{"compound": "Nb3Rh", "space_group": "Pm-3n", "system": "(210) surface", "method": "r2SCAN+rVV10", "γ_surf [J/m2]": 3.0}
{"compound": "EuIn2", "space_group": "P6_3/mmc", "method": "r²SCAN", "bulk modulus B [GPa]": 44}
{"compound": "Cs4BaI6 (11-20) surface", "space_group": "R-3c", "method": "r2SCAN+rVV10", "ionisation energy [eV]": 5.7}
{"compound": "Cs2Te", "space_group": "Pnma", "experiment": "formation enthalpy -361.42 kJ/mol, or -1.2486 eV/atom (solution calorimetry)", "method": "r²SCAN", "ΔHf [eV per atom]": -1.2}
{"compound": "Be2GeSiN4", "space_group": "I-4", "method": "r²SCAN", "mass density [g/cc]": 4.13, "formation energy with respect to competing phases [meV per atom]": 7, "cohesive energy per atom [eV per atom]": 5.47}
{"compound": "BaCoO2 (010) surface", "space_group": "Cmcm", "method": "RPBE", "DFT-RPBE adsorption energy E_ads of H [eV]": 0.07, "DFT-RPBE adsorption energy E_ads of O [eV]": 0.93, "RPBE adsorption energy of H relative to that of O [eV]": -0.86}
{"compound": "Y2Cu17", "space_group": "R-3m", "method": "r²SCAN", "calculated VBM–CBM gap [eV]": 0.0}
{"compound": "K3VSe4 (110) surface", "space_group": "I-42m", "method": "r2SCAN+rVV10", "remark": "perhaps lowered by a distortion", "γ_surf [J/m2]": 0.1}
{"compound": "CuSn15Te16", "space_group": "R3m", "method": "r2SCAN+rVV10", "ΔHf [eV per atom]": -0.3}
{"compound": "YPd5Al2 (001) surface", "space_group": "I4/mmm", "method": "RPBE", "DFT-RPBE adsorption energy E_ads of H [eV]": -0.66, "DFT-RPBE adsorption energy E_ads of S [eV]": -2.39, "RPBE adsorption energy of H relative to that of S [eV]": 1.73}
{"compound": "CoNbO4", "space_group": "C2/m", "method": "r2SCAN+rVV10", "ΔHf [eV per atom]": -2.2}
{"compound": "Zr2TaGe2", "space_group": "P4/mbm", "method": "GGA-PBEsol", "bulk modulus B [GPa]": 160}
{"compound": "Ba7Nb4MoO20", "space_group": "P3m1", "method": "r²SCAN", "V/N [Å^3/atom]": 16}
{"compound": "strontium magnesium tungstate (100) surface", "space_group": "I4/m", "method": "r²SCAN", "ionisation energy [eV]": 6.0}
{"compound": "Rh2In5", "space_group": "C2/m", "method": "r²SCAN", "bulk modulus B [GPa]": 95}
{"compound": "chromium dioxide", "space_group": "Pnma", "experiment": "CrO2 (P42/mnm): formation enthalpy -139.2 kcal/mol (298 K)", "method": "r2SCAN+U+rVV10", "ΔHf [eV per atom]": -2.0}
{"compound": "wurtzite indium antimonide (11-20) surface", "method": "r2SCAN+rVV10", "γ_surf [J/m2]": 0.5}
{"compound": "Bi15Mg32SbO72", "space_group": "P3", "method": "r²SCAN", "mass density [g/cc]": 6.28, "formation energy with respect to competing phases [meV per atom]": 1, "cohesive energy per atom [eV per atom]": 4.52}
{"compound": "Mn4Sb3Te (11-23) surface", "space_group": "P-6m2", "method": "r²SCAN", "electron work function [eV]": 4.5}
{"compound": "Sr2TiPt7P3 (001) surface", "space_group": "I-4m2", "method": "the study of adsorption in HSE06+D4 (starting from r2SCAN's structures)", "ΔE_ads(CO) at the HSE06-D4 level [eV]": -1.63}
{"compound": "Fe8Al", "space_group": "R-3", "method": "r²SCAN", "mass density [g/cc]": 7.40, "formation energy with respect to competing phases [meV per atom]": 1, "cohesive energy per atom [eV per atom]": 4.64, "DOS at EF [per eV per atom]": 0.50}
{"compound": "PtSbI", "space_group": "Pmmn", "method": "r2SCAN+rVV10", "bulk modulus B [GPa]": 31}
{"compound": "Fe5Zn4 (110) surface", "space_group": "I4/mmm", "method": "RPBE", "DFT-RPBE adsorption energy E_ads of H [eV]": 0.17, "DFT-RPBE adsorption energy E_ads of S [eV]": -1.52, "RPBE adsorption energy of H relative to that of S [eV]": 1.70}
{"compound": "Nb2PdSn", "space_group": "Fm-3m", "method": "r2SCAN+rVV10", "mass density [g/cc]": 9.54, "cohesive energy per atom [eV per atom]": 5.41, "DOS at EF [per eV per atom]": 0.882}